Formula & Symmetry & Case & Functional & Remark & Result \\
\hline
AlN & - & O interstitial (Oᵢ), defect charge -2, concentration 1e20 cm⁻³, carrier-phonon scattering not included & HSE06 (partly with r2SCAN force constants) + T-matrix and Boltzmann transport & the same calculation in r2SCAN missed its lab check on dopants that give free carriers; the defect's scattering is probably a little low & mean phonon scattering rate at 2 THz due solely to defect-induced IFC changes 2.3 ns⁻¹; mean phonon scattering rate at 3 THz due solely to defect-induced IFC changes 15 ns⁻¹; mean phonon scattering rate at 4 THz due solely to defect-induced IFC changes 76 ns⁻¹; mean phonon scattering rate at 6 THz due solely to defect-induced IFC changes 170 ns⁻¹; mean phonon scattering rate at 8 THz due solely to defect-induced IFC changes 140 ns⁻¹; mean phonon scattering rate at 12 THz due solely to defect-induced IFC changes 130 ns⁻¹ \\
corundum-type Ga₂O₃ & - & O-site N (NO), defect charge -1, concentration 1e20 cm⁻³, carrier-phonon scattering not included & PBEsol (partly with r2SCAN force constants) + T-matrix and Boltzmann transport & the same calculation in r2SCAN missed its lab check on dopants that give free carriers; the defect's scattering is probably a little low & mean phonon scattering rate at 1.5 THz due solely to defect-induced IFC changes 0.11 ns⁻¹; mean phonon scattering rate at 2 THz due solely to defect-induced IFC changes 0.48 ns⁻¹; mean phonon scattering rate at 3 THz due solely to defect-induced IFC changes 6.5 ns⁻¹; mean phonon scattering rate at 4 THz due solely to defect-induced IFC changes 29 ns⁻¹; mean phonon scattering rate at 6 THz due solely to defect-induced IFC changes 18 ns⁻¹; mean phonon scattering rate at 8 THz due solely to defect-induced IFC changes 56 ns⁻¹ \\
3C-SiC & F4̄3m, cubic & Ti interstitial (Tiᵢ), defect charge +4, concentration 1e20 cm⁻³, carrier-phonon scattering not included & HSE06 (partly with r2SCAN force constants) + T-matrix and Boltzmann transport & the same calculation in r2SCAN missed its lab check on dopants that give free carriers; the defect's scattering is probably a little low; from a small supercell, whose images affect the defect strongly & mean phonon scattering rate at 2 THz due solely to defect-induced IFC changes 0.11 ns⁻¹; mean phonon scattering rate at 3 THz due solely to defect-induced IFC changes 0.69 ns⁻¹; mean phonon scattering rate at 4 THz due solely to defect-induced IFC changes 2.7 ns⁻¹; mean phonon scattering rate at 6 THz due solely to defect-induced IFC changes 21 ns⁻¹; mean phonon scattering rate at 8 THz due solely to defect-induced IFC changes 170 ns⁻¹; mean phonon scattering rate at 12 THz due solely to defect-induced IFC changes 220 ns⁻¹ \\
ZnInGaO₄ & R3m, rhombohedral & Ga-site B (BGa), chemically ordered cell, 1E20 defects/cc, each of charge +2, B relaxes away from the substitutional site, carrier scattering of phonons omitted & r2SCAN + T-matrix and Boltzmann transport & this method missed its lab check on dopants that give free carriers; the defect's scattering is probably a little low; the real, disordered material conducts heat much less well & mean phonon scattering rate at 0.5 THz due solely to defect-induced IFC changes 0.095 ns⁻¹; mean phonon scattering rate at 1 THz due solely to defect-induced IFC changes 1.5 ns⁻¹; mean phonon scattering rate at 1.5 THz due solely to defect-induced IFC changes 9.6 ns⁻¹; mean phonon scattering rate at 2 THz due solely to defect-induced IFC changes 45 ns⁻¹; mean phonon scattering rate at 3 THz due solely to defect-induced IFC changes 94 ns⁻¹; mean phonon scattering rate at 4 THz due solely to defect-induced IFC changes 100 ns⁻¹ \\
cubic diamond (C) & - & substitutional W impurity (WC), charge q = 0, 2S = 2, n_def = 1×10²⁰ cm⁻³ & PBEsol (partly with r2SCAN force constants) + T-matrix and Boltzmann transport & the same calculation in r2SCAN missed its lab check; leaves out scattering by the defect's spin or reorientation; from a small supercell, whose images affect the defect strongly & mean phonon scattering rate at 4 THz due solely to defect-induced IFC changes 0.72 ns⁻¹; mean phonon scattering rate at 6 THz due solely to defect-induced IFC changes 4.2 ns⁻¹; mean phonon scattering rate at 8 THz due solely to defect-induced IFC changes 18 ns⁻¹; mean phonon scattering rate at 12 THz due solely to defect-induced IFC changes 330 ns⁻¹; mean phonon scattering rate at 16 THz due solely to defect-induced IFC changes 190 ns⁻¹; mean phonon scattering rate at 24 THz due solely to defect-induced IFC changes 110 ns⁻¹ \\
bixbyite In2O3 & Ia-3 & interstitial As, charge +3, no free-carrier scattering, 1e20 defects/cm³ & PBEsol (partly with r2SCAN force constants) + T-matrix and Boltzmann transport & the same calculation in r2SCAN missed its lab check on dopants that give free carriers; the defect's scattering is probably a little low; rough, as an atom is too loosely held to be harmonic & mean phonon scattering rate at 0.5 THz due solely to defect-induced IFC changes 10 ns⁻¹; mean phonon scattering rate at 1 THz due solely to defect-induced IFC changes 400 ns⁻¹; mean phonon scattering rate at 1.5 THz due solely to defect-induced IFC changes 89 ns⁻¹; mean phonon scattering rate at 2 THz due solely to defect-induced IFC changes 120 ns⁻¹; mean phonon scattering rate at 3 THz due solely to defect-induced IFC changes 140 ns⁻¹; mean phonon scattering rate at 4 THz due solely to defect-induced IFC changes 130 ns⁻¹ \\
wurtzite ZnO & P63mc & interstitial Cu, charge +1, no free-carrier scattering, 1e20 defects/cm³ & r2SCAN + T-matrix and Boltzmann transport & this method missed its lab check on dopants that give free carriers; the defect's scattering is probably a little low & mean phonon scattering rate at 1.5 THz due solely to defect-induced IFC changes 32 ns⁻¹; mean phonon scattering rate at 2 THz due solely to defect-induced IFC changes 32 ns⁻¹; mean phonon scattering rate at 3 THz due solely to defect-induced IFC changes 75 ns⁻¹; mean phonon scattering rate at 4 THz due solely to defect-induced IFC changes 76 ns⁻¹ \\
B3 AlP & - & Al-site Zr (ZrAl), defect charge +1, concentration 1e20 cm⁻³, carrier-phonon scattering not included & HSE06 (partly with r2SCAN force constants) + T-matrix and Boltzmann transport & the same calculation in r2SCAN missed its lab check on dopants that give free carriers; the defect's scattering is probably a little low; from a small supercell, whose images affect the defect strongly & mean phonon scattering rate at 1 THz due solely to defect-induced IFC changes 0.25 ns⁻¹; mean phonon scattering rate at 1.5 THz due solely to defect-induced IFC changes 1.4 ns⁻¹; mean phonon scattering rate at 2 THz due solely to defect-induced IFC changes 5.6 ns⁻¹; mean phonon scattering rate at 3 THz due solely to defect-induced IFC changes 74 ns⁻¹; mean phonon scattering rate at 4 THz due solely to defect-induced IFC changes 99 ns⁻¹; mean phonon scattering rate at 6 THz due solely to defect-induced IFC changes 48 ns⁻¹ \\
wurtzite GaN & P63mc & Fe on Ga's site, charge +1, 4 unpaired electrons, no free-carrier scattering, 1e20 defects/cm³ & r2SCAN + T-matrix and Boltzmann transport & this method missed its lab check on dopants that give free carriers; the defect's scattering is probably a little low; leaves out scattering by the defect's spin or reorientation; sensitive to a small gap between the defect's levels & mean phonon scattering rate at 1 THz due solely to defect-induced IFC changes 0.17 ns⁻¹; mean phonon scattering rate at 1.5 THz due solely to defect-induced IFC changes 0.87 ns⁻¹; mean phonon scattering rate at 2 THz due solely to defect-induced IFC changes 2.8 ns⁻¹; mean phonon scattering rate at 3 THz due solely to defect-induced IFC changes 13 ns⁻¹; mean phonon scattering rate at 4 THz due solely to defect-induced IFC changes 24 ns⁻¹; mean phonon scattering rate at 6 THz due solely to defect-induced IFC changes 33 ns⁻¹ \\
c-BN & - & Al interstitial (Alᵢ), defect charge +3, concentration 1e20 cm⁻³, carrier-phonon scattering not included & HSE06 (partly with r2SCAN force constants) + T-matrix and Boltzmann transport & the same calculation in r2SCAN missed its lab check on dopants that give free carriers; the defect's scattering is probably a little low & mean phonon scattering rate at 3 THz due solely to defect-induced IFC changes 0.40 ns⁻¹; mean phonon scattering rate at 4 THz due solely to defect-induced IFC changes 1.3 ns⁻¹; mean phonon scattering rate at 6 THz due solely to defect-induced IFC changes 6.5 ns⁻¹; mean phonon scattering rate at 8 THz due solely to defect-induced IFC changes 22 ns⁻¹; mean phonon scattering rate at 12 THz due solely to defect-induced IFC changes 180 ns⁻¹; mean phonon scattering rate at 16 THz due solely to defect-induced IFC changes 290 ns⁻¹ \\
alpha-Al₂O₃ & R3̄c, rhombohedral & Al-site Pt (PtAl), defect charge +1, concentration 1e20 cm⁻³, carrier-phonon scattering not included & HSE06 (partly with r2SCAN force constants) + T-matrix and Boltzmann transport & the same calculation in r2SCAN missed its lab check on dopants that give free carriers; the defect's scattering is probably a little low & mean phonon scattering rate at 2 THz due solely to defect-induced IFC changes 0.30 ns⁻¹; mean phonon scattering rate at 3 THz due solely to defect-induced IFC changes 1.6 ns⁻¹; mean phonon scattering rate at 4 THz due solely to defect-induced IFC changes 5.1 ns⁻¹; mean phonon scattering rate at 6 THz due solely to defect-induced IFC changes 23 ns⁻¹; mean phonon scattering rate at 8 THz due solely to defect-induced IFC changes 40 ns⁻¹; mean phonon scattering rate at 12 THz due solely to defect-induced IFC changes 100 ns⁻¹ \\
zinc-blende GaAs & F-43m & Sb on Ga's site, neutral, 1e20 defects/cm³ & HSE06 (partly with r2SCAN force constants) + T-matrix and Boltzmann transport & the same calculation in r2SCAN missed its lab check; rough, as its electronic state depends on the k-points; the force constants are rough & mean phonon scattering rate at 0.5 THz due solely to defect-induced IFC changes 1.3 ns⁻¹; mean phonon scattering rate at 1 THz due solely to defect-induced IFC changes 250 ns⁻¹; mean phonon scattering rate at 1.5 THz due solely to defect-induced IFC changes 180 ns⁻¹; mean phonon scattering rate at 2 THz due solely to defect-induced IFC changes 100 ns⁻¹; mean phonon scattering rate at 3 THz due solely to defect-induced IFC changes 55 ns⁻¹; mean phonon scattering rate at 4 THz due solely to defect-induced IFC changes 7.8 ns⁻¹ \\
InN & - & In-site P (PIn), defect charge +2, concentration 1e20 cm⁻³, carrier-phonon scattering not included & PBEsol (partly with r2SCAN force constants) + T-matrix and Boltzmann transport & the same calculation in r2SCAN missed its lab check on dopants that give free carriers; the defect's scattering is probably a little low; the host's gap nearly or wholly closes in this functional & mean phonon scattering rate at 0.5 THz due solely to defect-induced IFC changes 0.0061 ns⁻¹; mean phonon scattering rate at 1 THz due solely to defect-induced IFC changes 0.13 ns⁻¹; mean phonon scattering rate at 1.5 THz due solely to defect-induced IFC changes 1.1 ns⁻¹; mean phonon scattering rate at 2 THz due solely to defect-induced IFC changes 6.4 ns⁻¹; mean phonon scattering rate at 3 THz due solely to defect-induced IFC changes 53 ns⁻¹; mean phonon scattering rate at 4 THz due solely to defect-induced IFC changes 68 ns⁻¹ \\